DFT results

| formula | system | functional | remark | result |
|---|---|---|---|---|
| reduced-density amorphous InGaZnO4 (ρ = 5.24 g cm⁻³) | Ga atom (with a share of the trapped electrons; neighbours O at 1.85, 1.85 and 1.87 Å; nearest metal Zn at 2.55 Å; 1.63 Å from the defect) at an O vacancy (charge 0; the missing O was bonded to 1 Ga and 2 Zn; nearest metals Zn at 1.4 Å, Zn at 1.6 Å, Ga at 1.6 Å, Zn at 3.5 Å and Ga at 3.6 Å) | LAK on r²SCAN geometries | such values missed their lab check; a learned potential made the glass | ⁷¹Ga C_Q 9.8 MHz; EFG asymmetry parameter η 0.41 |
| Pnma Rh2Si(010) with one adsorbed Cl atom per cell | 80 Å² surface cell | r²SCAN + Boltzmann transport | this method missed its lab check on pure metals; a wider cell would probably scatter more | 1 − p, with p the Fuchs specularity parameter (0 for specular reflection) 0.667; resistivity size-effect coefficient per surface, Δρ × t, thick-film limit, average over current directions 15.67 μΩ cm nm; dρ/d(1/t) per surface in the thick-film limit, J ∥ [100] 20.98 μΩ cm nm; dρ/d(1/t) per surface in the thick-film limit, J ∥ [001] 10.35 μΩ cm nm; defect cross-section for diffuse scattering 18.1 Å²; added resistivity × thickness versus the clean surface, scaled to one defect per nm² 4.25 μΩ cm nm |
| Σ9 (110)/(-7-78)[1-10] asymmetric tilt grain boundary in bcc W | - | r²SCAN | not checked against measurements | W_sep (to plain, relaxed crystal faces) 4.44 J/m²; work of cohesion of the perfect crystal across the grain-boundary planes 7.40 J/m² |
| Cd-doped zinc-blende ZnO (41.7% of cations replaced) | stress-free, one quasi-random Zn28Cd20O48 cell | GGA-PBEsol | not checked against measurements | a-axis lattice constant 4.749 angstrom |
| gas-phase reaction WBr5 + H2 → WHBr4 + HBr | - | transition-state theory on ωB97M-V | not checked against measurements; spin-orbit coupling is treated only roughly | log10 of the rate per molecule in s⁻¹ at a co-reactant partial pressure of 100 Pa and 200 °C -6.5; log10 of the rate per molecule in s⁻¹ at a co-reactant partial pressure of 100 Pa and 300 °C -4.8; log10 of the rate per molecule in s⁻¹ at a co-reactant partial pressure of 100 Pa and 400 °C -3.6 |
| gas-phase electron-impact dissociative ionization e + MnOBr → MnO⁺ + Br + 2e | - | CCSD(T)//ωB97X-D3(BJ) | not checked against measurements | thermochemical threshold Eth(0 K) 11.77 eV |
| amorphous SiO2 with one OH group per six Si atoms (Si36O75H6 model) | reaction Si-OH + H2O → Si-OH + H2O of one molecule with one Si-OH bond, at one 1.62 Å bond picked for a low product, with the attacked Si bonded to 4 O, and the leaving O to 1 H and 1 Si at an angle of 116° to the bond | r²SCAN on r²SCAN+rVV10 geometries | barely checked against measurements; the glass is a bond-switching model; probably about 0.2 eV too low, to judge by coupled cluster on molecules; leaves out any barrier to the bond's final parting | saddle-point energy (isolated molecule + pristine glass taken as zero) 1.04 eV; ETS − E(lowest state of the molecule beside the bond) 0.92 eV |
| amorphous SiO2 surface with an OH density of 4.1 nm⁻² | reaction [C5H9O2]* + HfCp(NMe2)3 → NMe2* + [C5H9O2]Hf(C5H5)(NMe2)2 (HfCp(NMe2)3 = (cyclopentadienyl)tris(dimethylamido)hafnium) at a full inhibitor layer of pivalic acid (bound by tBuCOOH + OH* → C5H9O2* + H2O; 2.8 per nm²), less one molecule per cell,, 1.45 nm² cell | r²SCAN+rVV10 | not checked against measurements; one patch of a glass that a learned potential made; the slab has a lower form | E(adsorbed products) − E(separated reactants) -1.63 eV; energy of the separated products relative to the separated reactants -0.59 eV |
| GaN in the NaCl (B1) structure with 6.25% silicon on the metal sites and compensating metal vacancies on 2.08% of them | stress-free, one quasi-random Ga44Si3N48 cell | HSE06 on r²SCAN+rVV10 geometries | this method missed its lab check | calculated band gap (counting any defect levels) 2.08 eV |
| Se vacancy filled by CN in a freestanding 2H-WSe2 monolayer | - | r²SCAN+rVV10 | such values missed their lab check | (+/0) charge transition level above the VBM 0.61 eV; (+/0) charge transition level below the CBM 1.09 eV; position of the +1/0 defect transition level relative to E_vac -4.73 eV; (0/-) charge transition level above the VBM 1.53 eV; (0/-) charge transition level below the CBM 0.17 eV; position of the 0/-1 defect transition level relative to E_vac -3.82 eV |
| bare Mo(110) vs. a-SiO2 (4.1 OH/nm²) | initial uptake of bis(tert-butylimido)bis(dimethylamido)molybdenum after the inhibitor ethanol (100 Pa; a layer with a one-molecule gap in each cell wherever it stays), precursor at 10 Pa | transition-state theory on optB88-vdW//r²SCAN+rVV10 (no better than guessing on published processes) | r2SCAN+rVV10 missed its lab check on sticking probabilities; first steps on ideal surfaces, not a film's selectivity; one patch of a glass that a learned potential made; the slab has a lower form; this approach missed its lab check on selectivity; uptake on Mo(110) is rough; uptake on SiO2 may be too high | base-10 logarithm of the uptake rate on Mo(110) relative to SiO2 at 150 °C -28.3; base-10 logarithm of the uptake rate on Mo(110) relative to SiO2 at 250 °C -25.1; base-10 logarithm of the uptake rate on Mo(110) relative to SiO2 at 350 °C -23.1 |
| dissociation of adsorbed SiHI into SiH* and I* on Si-terminated Mo3Si(110) | - | harmonic transition-state theory on r²SCAN+rVV10//rev-vdW-DF2 | the same calculation in rev-vdW-DF2 missed its lab check on barriers | log10 of the forward rate coefficient in s⁻¹ at 200 °C 11.9; log10 of the forward rate coefficient in s⁻¹ at 300 °C 12.0; log10 of the forward rate coefficient in s⁻¹ at 400 °C 12.1; log10 of the site-normalized backward rate constant in s⁻¹ at unit coverages, 300 °C 9.8 |